Calculated properties

r2SCAN+rVV10 gives a wurtzite Al0.67Sc0.33N(0001) thin-film capacitor with its top and bottom Mo(110) electrodes shorted together (8 cation planes thick, ordered alloy with zigzag chains of the rarer cation, bcc Mo strained to fit the film, abrupt single-domain model, with Sc in place of all the outermost cations at its top interface) (remark: not checked against measurements; carriers spilled into the film in r2SCAN+rVV10, so barriers and fields reflect a pinned band edge, not the interface; such voltages were far off in lab checks, mostly with the wrong sign) a built-in voltage (top electron barrier minus bottom, at zero displacement field) of -0.36 V. rev-vdW-DF2 gives atomic H adsorbed on Al-terminated Al3Ti(110) precovered with 21.4 H per nm² (A = 1.4 nm²) (remark: this method missed its lab check on clean surfaces; the surface itself rearranges) a formation energy (against H2(g)) of 0.13 eV and a change in adsorption energy from the clean surface (positive if weaker) of 0.28 eV. r2SCAN molecular dynamics gives a recoiling N atom in BN (hexagonal BN structure, bonded to 3 B, 192-atom cell at 0 K, at r2SCAN+rVV10's lattice, kicked about 3° off [10-10], 57° from pointing at a bonded neighbour, on a line that passes 0.1 Å from the B atom 2.9 Å ahead, one trajectory after a recoil of 32.6 eV) a potential energy over the perfect crystal's (at 2.66 fs) of 5.38 eV, a potential energy over the perfect crystal's (at 3.75 fs) of 8.53 eV, a potential energy over the perfect crystal's (at 5.5 fs) of 13.38 eV, a potential energy over the perfect crystal's (at 8.15 fs) of 20.31 eV, a potential energy over the perfect crystal's (at 11.54 fs) of 23.43 eV and a potential energy over the perfect crystal's (at 18.65 fs) of 19.85 eV. DFT (r2SCAN) gives hafnium substituting for lanthanum paired with yttrium substituting for lanthanum (HfLa–YLa) in hexagonal La2O3 [#164] (charge +1, on the O site with 4 La at 2.37 to 2.45 Å, atom: Y with 7 O at 2.24 to 2.60 Å, part of the defect) a Bader charge of Y (ground state) of 2.21 e. RPBE//rev-vdW-DF2 gives the reaction CH3NH* → CH2NH* + H* on Pt(111) (remark: not checked against measurements) a reaction energy (each species adsorbed separately) of 0.00 eV. PBE0-D3(BJ)/SMD//B3LYP-D4 predicts that the aqueous cleavage of the Si-O bond of Si(OH)3-OPO(OH)2 (a cluster model of phosphosilicate glass) by water (helped by H3PO4) (3 further explicit waters, etchant at 1 mol/L, associative path) (remark: this method missed its lab check) has a Gibbs energy of the reactant complex relative to the separated reactants (25 °C) of -28.4 kJ/mol and a Gibbs energy of the product complex relative to the separated reactants (25 °C) of -19.7 kJ/mol. DFT (r2SCAN) gives a Ga atom (bonded to 5 O; 3.67 Å from the defect) at interstitial H (charge -1; as a hydroxyl; nearest metals Ga at 2.4 Å, Ga at 2.6 Å, Ga at 2.7 Å, Ga at 2.7 Å and Ga at 2.8 Å) in amorphous indium-gallium oxide (1:5 In:Ga) (remark: not checked against measurements; a learned potential made the glass; metals trap two of the electrons, and in HSE06 such forms are almost never as stable as charge +1; without the cell's charged background, about 0.2 eV higher per unit of positive charge; with the core hole its sign may differ) an initial-state Ga 1s binding-energy shift (relative to its element's mean in the defect-free film) of -0.07 eV and an initial-state Ga 1s binding-energy shift (relative to the same atom without the defect) of -0.12 eV. CCSD(T)//ωB97X-D3(BJ) gives Pt(CH3)2(CO)2 + Cl2 → Pt(CH3)2Cl2(CO)2 (gas phase, oxidative addition) (remark: the same calculation in ωB97M-V missed its lab check on transition metals' reaction enthalpies) a reaction enthalpy at 298 K of -161.6 kJ/mol. harmonic transition-state theory on rev-vdW-DF2 gives the reaction (CH3)3CNH2* → CH3C(CH2)(CH3)NH2* + H* on Ru(0001) precovered with 7.9 NH per nm² (1.02 nm² cell) (remark: this method missed its lab check on clean surfaces' barriers; any barrier to entering the layer is left out; may be too fast, as any rise to the separated fragments isn't counted) a log10 of the reaction probability per collision from the gas (300 °C, if the layer doesn't block it) of -4.9. r2SCAN-D4//ωB97X-D3(BJ) gives the gas-phase protolysis Rh(acac)(cod) + (CH3)2NNH2 → Rh(CH3N(CH3)NH)(cod) + Hacac (Hacac: acetylacetone (enol), acac: acetylacetonate, cod: 1,5-cyclooctadiene) (remark: the same calculation in ωB97M-V missed its lab check on transition metals' reaction enthalpies) a reaction enthalpy at 298 K of 88.1 kJ/mol. r2SCAN+rVV10 predicts that Sc/P co-substituted HfO2 (monoclinic, P21/c) with cation fractions of 3.12% and 3.12%, respectively (fully relaxed, single Hf30ScPO64 SQS) (remark: not checked against measurements) has a shortest edge of the pseudocubic cell of 5.105 Å, a middle edge of the pseudocubic cell of 5.150 Å and a longest edge of the pseudocubic cell of 5.323 Å. r2SCAN+rVV10 predicts that the band of the O-H stretch of weakly hydrogen-bonded OH bonded to Al (one mode per cell) at the reacting site after the step O-H* + Hf(NMe2)4 → O-Hf(NMe2)3* + HNMe2 on AlN(10-10) surface with each top-layer Al capped by one OH and each top-layer N by one H (simulation cell of 0.9 nm²) (remark: noisy force constants; the product may have lower forms) has a Cartesian force constant between the bond's two atoms (along the bond) of 49.6 eV/Å². DFT (r2SCAN) predicts that interstitial B at the Σ5 (310)[001] STGB in CaF2-type CoSi2 (lowest-energy interstitial site, one solute atom per 0.89 nm²) (remark: not checked against measurements; it's nearly two separate defects in one place) has a segregation energy from its most stable form, which pushes one Co off its site into an interstice, in bulk CoSi2 (negative if bound) of -1.08 eV. DD-PBE0 on HSE06 geometries gives sulfur substituting for oxygen paired with an oxygen interstitial (S_O–O_i) in α-quartz SiO2 [#154] (charge -1, spin 1/2, about C1 symmetry, nucleus: S with 1 Si at 2.09 Å and 1 O at 2.40 Å, part of the defect and with the most spin) (remark: this charge is never the stable one; the isotropic part lacks core polarization) an isotropic ³³S hyperfine coupling a of 11.9 MHz and an axial ³³S hyperfine coupling b (A∥ = a + 2b) of 78.7 MHz. rev-vdW-DF2//r2SCAN+rVV10 predicts that the etch step (*Ge)2(*SiH)Ge• + ClF3(g) → (*Ge)2(*SiH)GeF + ClF2(g) (the dangling bond taking F from ClF3) on Si0.5Ge0.5(100)-2×1 with one H saturating the dangling bond of each dimer atom (in-plane cell area of 1.22 nm²) (remark: not checked against measurements; one random arrangement of the alloy; other bonds change too) has a reaction energy (from the separated reactants to the adsorbed products, before desorption) of -4.80 eV. PBE0-D3(BJ)//ωB97X-D3(BJ) gives the gas-phase dissociative ionization e⁻ + AlMe2(hmds) → AlMe(hmds) + CH3⁺ + 2 e⁻ (hmds: bis(trimethylsilyl)amido) (remark: not checked against measurements) a thermochemical threshold energy at 0 K of 13.46 eV. ωB97M-V//r2SCAN+rVV10 gives a neutral Sb atom on N's site in H-precovered GaN(000-1) (3/4 ML H, 1.05 nm² supercell) (remark: r2SCAN+rVV10 missed its lab check; includes a rearrangement of the surface) a segregation energy from the fifth atomic layer to the top atomic layer (a covered site) (negative if favourable) of -2.57 eV, a segregation energy from the fifth atomic layer to the top atomic layer (a threefold site) (negative if favourable) of -4.72 eV and a segregation energy from the fifth atomic layer to the third atomic layer (negative if favourable) of -0.71 eV. PBEsol ΔSCF on HSE06 geometries predicts that a Si atom (bonded to 3 N at 1.67 to 1.70 Å and 1 Se at 2.72 Å; bonded to the added Se; 5.8 Å into the amorphous Si3N4 from the other interface) at an N dangling bond (backed by two Si) with Se in place of the N (charge +2; 5.3 Å into the amorphous Si3N4 from the interface) in a stack of SiO2 on Si3N4 (remark: atoms' shifts narrowly missed their lab check; one small model of the interface; the frozen core made Si's shifts 12% too large in test molecules) has a core-level Si 2p binding-energy shift (relative to the mean line inside the amorphous Si3N4 without the defect) of 1.69 eV, an initial-state part of the Si 2p shift (relative to the mean line inside the amorphous Si3N4 without the defect) of 2.09 eV and a final-state (screening) part of the Si 2p shift (relative to the mean line inside the amorphous Si3N4 without the defect) of -0.40 eV. DFT-LDA predicts that polar orthorhombic HfO2 (space group 29) with cation-site Y at 12.5% and compensating O vacancies on 3.12% of the O sublattice (Hf28Y4O62 SQS (one configuration), (001) film strained biaxially by 0%, collective polarization reversal, o-t-o path) (remark: not checked against measurements; the tetragonal structure is distorted) has a switching barrier of 34.3 meV per formula unit, an energy of the reversed state relative to the start, with the dopants left in place of 32.5 meV per formula unit and a spontaneous polarization (half the charge switched along c) of 38.7 μC/cm². transition-state theory on rev-vdW-DF2//r2SCAN+rVV10 gives the reaction N-AlMe(OiPr)* + N2H4 → N-Al(OiPr)(NHNH2)* + CH4 (co-reactant's ligand exchange; following N-H* + AlMe2(OiPr) → N-AlMe(OiPr)* + CH4; the grafted Al is bonded to one N and two NH2 of the surface) on β-Si3N4(0001) with 6.0 NH2 and 6.0 NH per nm² (1.50 nm² cell) (remark: r2SCAN+rVV10 missed its lab check on barriers; a lower path may exist) a log10 of the rate constant of crossing the barrier in s⁻¹ (from the adsorbed state, 300 °C) of 3.4 and a log10 of the rate constant of crossing the barrier in s⁻¹ (from the adsorbed state, 400 °C) of 4.9. DFT (r2SCAN) predicts that interstitial Na in MoC [P-6m2] has a Bader charge of Na of 0.66 e, a magnetic moment of Na of 0 μB, a relaxation volume of 14.0 Å³, a shortest Na-C distance of 1.92 Å and a shortest Na-Mo distance of 2.31 Å. DFT-LDA gives La-doped monoclinic Hf0.25Zr0.75O2 (P21/c) with La on 12.5% of cation sites and charge-compensating vacancies on 3.12% of O sites (fully relaxed, single Zr21Hf7La4O62 SQS) a mean static permittivity (at fixed strain) of 19.9, a lowest principal static permittivity (at fixed strain) of 17.2, a middle principal static permittivity (at fixed strain) of 20.4 and a highest principal static permittivity (at fixed strain) of 22.0. LAK ΔSCF on r2SCAN geometries gives a Ga atom (neighbours O at 1.87, 1.93, 1.96 and 2.05 Å; H at 1.63 Å; nearest metal Ga at 2.88 Å; 1.63 Å from the defect) at an O vacancy with one H 2.1 Å away (charge -1; as H on metal; the missing O was bonded to 3 Ga; the metals nearest to the vacant site are Ga at 1.5 Å, Ga at 1.7 Å, Ga at 2.5 Å, Ga at 3.5 Å and Zn at 3.5 Å) in amorphous gallium-zinc oxide (5:1 Ga:Zn) (remark: not checked against measurements; a learned potential made the glass; metals trap two of the electrons; without the cell's charged background, about 0.2 eV higher per unit of positive charge) a core-level Ga 2p binding-energy shift (relative to its element's mean in the defect-free film) of -0.18 eV. G0W0@ωB97X-D3(BJ)//ωB97X-D3(BJ) predicts that gaseous V(NMe2) (name: (dimethylamido)vanadium) (remark: not checked against measurements) has a binding energy of occupied level 7 (counted from the highest, with levels of like energy grouped) of 13.6 eV, a binding energy of occupied level 8 (counted from the highest, with levels of like energy grouped) of 14.8 eV, a binding energy of occupied level 9 (counted from the highest, with levels of like energy grouped) of 15.2 eV, a binding energy of occupied level 10 (counted from the highest, with levels of like energy grouped) of 15.5 eV, a binding energy of occupied level 11 (counted from the highest, with levels of like energy grouped) of 19.6 eV and a binding energy of occupied level 12 (counted from the highest, with levels of like energy grouped) of 22.6 eV.